[r²SCAN+rVV10] a-GeSe, reaction Ge-Ge + H2 → Ge-H + H-Ge of one molecule with one Ge-Ge bond, at one 2.7 Å bond picked for a low transition state, with the attacked Ge bonded to 3 Se and 1 Ge, and the leaving Ge to 2 Se and 2 Ge at angles of 101°, 113° and 127° to the bond, at the transition state (remark: a learned potential made the glass; other bonds change too): imaginary frequency ωi of the unstable mode in an otherwise rigid glass = 102 cm^-1, d(Ge_attacked–Ge_leaving) = 4.37 angstrom, Ge···H separation of the attacked centre and the guest molecule's attacking atom = 2.33 angstrom, distance of the transferred hydrogen from the incoming molecule's attacking hydrogen = 0.76 angstrom, r(leaving Ge···transferred H) = 2.47 angstrom